DFT results

tetragonal ordered AlSb₀.₅As₀.₅ (P-4m2), O substituting for Sb (OSb), ordered phase of the alloy; DD-RSH-CAM (remark: spin-orbit coupling matters here, and is left out; this method missed its lab check); (-1/+1) thermodynamic transition level above the valence band edge: 0.55 eV; (-1/+1) thermodynamic transition level below the conduction band edge: 0.87 eV